Simulation summary

When LuNiAlSi2 [No. 119] is calculated with r²SCAN, the modulus of elasticity in shear is 59.3 GPa and the modulus of elasticity is 154 GPa.